Simulation summary

Formula; System; Method; Remark; ⟨d⟩ of the stretching bonds [angstrom]
α-cristobalite SiO2(101) with 4.9 single silanols per nm²; "band of the symmetric Si-C stretch of CH3 bonded to Si (mixed with the symmetric Si-O stretch of O bonded to two Si; motion of the slab's own bonds; one mode per cell) at the reacting site after the step O-H* + SiMe3Cl → O-SiMe2Cl* + CH4, 1.6 nm² cell"; rev-vdW-DF2; the product may have lower forms; 1.853